Crystal  Case  Functional  Remark  Result
antipolar orthorhombic (Pbca) ZrO2 with La on 12.5% of the cation sites and Ta on 12.5% of the cation sites  stress-free, one quasi-random Zr24La4Ta4O64 cell  r²SCAN  not checked against measurements  calculated VBM–CBM gap (counting any defect levels) 3.7 eV
rock-salt AlN doped with 20.8 at.% B (cation basis)  zero stress, one Al₃₈B₁₀N₄₈ special quasirandom structure (SQS)  HSE06 on r2SCAN+rVV10 geometries  this method missed its lab check  calculated VBM–CBM gap (counting any defect levels) 4.3 eV
magnesium-doped HfO₂ in the polar Pca2_1 phase, Mg on 6.25% of cation sites with compensating V_O on 3.12% of O sites  stress-free, single Hf₃₀Mg₂O₆₂ special quasirandom structure, collective polarization reversal through the nonpolar tetragonal intermediate  HSE06 on r2SCAN+rVV10 geometries  the tetragonal structure is distorted  calculated VBM–CBM gap (at the transition state) 5.9 eV
Gd-substituted wurtzite GaN (25% cation-site substitution)  zero stress, one Ga₃₆Gd₁₂N₄₈ special quasirandom structure (SQS)  HSE06 on r2SCAN+rVV10 geometries  this method missed its lab check; 4f levels left out  calculated VBM–CBM gap (counting any defect levels) 2.9 eV
silicon-doped tetragonal ZrO₂ (P42/nmc) at 12.5% cation substitution, dopants stacked in consecutive adjacent cation planes normal to the polar structure's b axis  fully relaxed Zr₂₈Si₄O₆₄ supercell  r2SCAN+rVV10  not checked against measurements  calculated VBM–CBM gap (counting any defect levels) 4.3 eV
rock-salt AlN doped with 33.3 at.% Er (cation basis)  zero stress, one Al₃₂Er₁₆N₄₈ special quasirandom structure (SQS)  HSE06 on r2SCAN+rVV10 geometries  this method missed its lab check; 4f levels left out  calculated VBM–CBM gap (counting any defect levels) 2.8 eV
AlN in the NaCl (B1) structure containing 16.7% zinc and 16.7% titanium on the metal sites  zero stress, one Al₃₂Zn₈Ti₈N₄₈ special quasirandom structure (SQS)  PBEsol  the same calculation in HSE06 missed its lab check  calculated VBM–CBM gap (counting any defect levels) 0.8 eV
wurtzite-structure GaN containing 16.7 at.% calcium and 16.7 at.% zirconium relative to total cations  zero stress, one Ga₃₂Ca₈Zr₈N₄₈ special quasirandom structure (SQS)  HSE06  this method missed its lab check  calculated VBM–CBM gap (counting any defect levels) 2.5 eV
tetragonal (P42/nmc) HfO2 with Al on 12.5% of the cation sites and compensating vacancies on 3.12% of the O sites, with the dopants clustered on neighbouring sites  fully relaxed Hf₂₈Al₄O₆₂ supercell  r2SCAN+rVV10  not checked against measurements; the tetragonal cell is distorted, and is tetragonal only on average  calculated VBM–CBM gap (counting any defect levels) 4.8 eV
polar orthorhombic (Pca21) Hf0.5Zr0.5O2 with Mg on 3.12% of the cation sites and compensating vacancies on 1.56% of the O sites  clamped to the polar phase's (111) plane at -1% biaxial strain, in its own lowest orientation, one quasi-random Zr16Hf15MgO63 cell  HSE06 on r2SCAN+rVV10 geometries  not checked against measurements  calculated VBM–CBM gap (counting any defect levels) 5.3 eV
antipolar orthorhombic (Pbca) HfO2 with Ni on 6.25% of the cation sites and compensating vacancies on 3.12% of the O sites  stress-free, one quasi-random Hf30Ni2O62 cell  LDA  not checked against measurements  calculated VBM–CBM gap (counting any defect levels) 0.6 eV
parallel-stacked HfSe₂ (top)/GaSe (bottom) bilayer in the AbbA CaB configuration  sites labeled bottom to top, uppercase for anions and lowercase for cations, strained to the same lattice parameter  optB86b-vdW  not checked against measurements  calculated VBM–CBM gap 0.6 eV